Simulation summary

According to RPBE, Zr occupying an Al site at the coincidence-site-lattice Σ5 (310)[001] symmetric tilt boundary in θ-CuAl2 (1 solute atom per 0.91 nm²) (remark: not checked against measurements) has a Rice-Wang change in the work of separation per solute atom (negative if embrittling) (solute left where the cleavage finds it) of 0.67 eV.
According to RPBE+D4, Pd at the coincidence interface of Cu(111) with two sheets of graphene (one solute atom per 0.66 nm², matched at 12:13 surface cells, rotated by 16.1°, graphene strained by -1.5% and -1.5%) (remark: the same calculation in r2SCAN missed its lab check; an idealized interface, with no sites tried inside the graphene) has a Rice-Wang change in the work of separation per solute atom (negative if embrittling) (solute on the Cu fracture surface) of 0.07 eV.
At the RPBE level, the Σ5 (210)[001] symmetric tilt coincidence-site-lattice boundary in CsCl-type NiAl with Co occupying the Al site (1 solute atom per 0.73 nm²) (remark: not checked against measurements) shows a Rice-Wang change in the work of separation per solute atom (negative if embrittling) (solute at its most stable site on either fracture surface) of 0.27 eV.
At the RPBE+D4 level, P at the coincidence interface of Rh(111) with two sheets of graphene (one solute atom per 0.81 nm², matched at 13:16 surface cells, rotated by 13.9°, graphene strained by -1.6% and -1.6%) (remark: the same calculation in r2SCAN missed its lab check; an idealized interface, with no sites tried inside the graphene; its dispersion energy is unsure; its electronic state is unsure) shows a Rice-Wang change in the work of separation per solute atom (negative if embrittling) (solute on the Rh fracture surface) of -0.14 eV.
At the PBEsol level, grain-boundary Si in fcc Cu, S11 (332)[1-10] symmetric tilt boundary (1 solute atom per 1.20 nm²) (remark: only its sign in r2SCAN was checked against measurements) shows a Rice-Wang change in the work of separation per solute atom (negative if embrittling) (solute at its most stable site on either fracture surface) of -0.19 eV.
According to r2SCAN, Ti in place of Al at the Σ11 (113)[1-10] symmetric tilt boundary of an L1_2 Al3Sc bicrystal (1 solute atom per 1.11 nm²) (remark: not checked against measurements) has a Rice-Wang change in the work of separation per solute atom (negative if embrittling) (solute left where the cleavage finds it) of 1.39 eV, a change in the work of separation per area (solute left where the cleavage finds it) of 0.20 J/m² and a free-surface segregation energy from a substitutional site in bulk Al3Sc (negative if bound) (solute left where the cleavage finds it) of 1.10 eV.
According to r2SCAN, Ti replacing Co at the coincident-site interface formed by Si-terminated CoSi2(111) and Si-terminated 3C-SiC(111) (solute coverage 1 atom per 1.10 nm², 9:13 coincidence cell, 13.9° rotation, SiC strained 1.5% and 1.5%) (remark: this method missed its lab check; an idealized interface, with no sites tried inside the SiC; may depend strongly on the coverage) has a Rice-Wang change in the work of separation per solute atom (negative if embrittling) (solute on the CoSi2 fracture surface) of -0.11 eV and a change in the work of separation per area (solute on the CoSi2 fracture surface) of -0.02 J/m².
According to PBEsol, S on the Mo site at the coincidence interface between tetragonal MoSi2(110) and N-terminated TaN(0001) in the WC structure (solute coverage 1 atom per 0.71 nm², 4:9 coincidence cell, 0.1° rotation, TaN strained 2.8% and 2.5%) (remark: the same calculation in r2SCAN missed its lab check; an idealized interface, with no sites tried inside the TaN; the fracture surfaces are metastable) has a Rice-Wang change in the work of separation per solute atom (negative if embrittling) (solute on the MoSi2 fracture surface) of -3.37 eV.